First-principles data

aluminum nitride, Mo replacing Al (Mo(Al)), charge 0, spin 1/2, about Cs symmetry, nucleus: Al with 4 N at 1.87 to 1.91 Å, 3.3 Å from the atom with the most spin, mean of 2 alike by DD-PBE0 on HSE06 geometries (remark: the ground state is unsure; the isotropic part lacks core polarization) -> ²⁷Al Fermi contact coupling A_iso 6.76 MHz, ²⁷Al anisotropic hyperfine constant b (A∥ = a + 2b) 0.90 MHz
α-alumina (R-3c), complex formed by Cu at an interstitial site and La replacing Al (Cu(i)–La(Al)), charge 0, spin 1/2, about C1 symmetry, nucleus: Al with 5 O at 1.81 to 1.99 Å and 1 Cu at 2.17 Å, 2.17 Å from the atom with the most spin by r2SCAN on HSE06 geometries (remark: this charge is never the stable one; the isotropic part lacks core polarization) -> ²⁷Al Fermi contact coupling A_iso 490 MHz, ²⁷Al anisotropic hyperfine constant b (A∥ = a + 2b) 24.3 MHz
monoclinic HfO2 (P21/c), Al on Hf's site next to Sc on Hf's site, charge -1, spin 1/2, about C1 symmetry, nucleus: Al with 6 O at 1.84 to 2.18 Å, part of the defect, 1.87 Å from the atom with the most spin by DD-PBE0 on HSE06 geometries (remark: this charge is never the stable one; the isotropic part lacks core polarization) -> ²⁷Al Fermi contact coupling A_iso -15.4 MHz, ²⁷Al anisotropic hyperfine constant b (A∥ = a + 2b) 0.94 MHz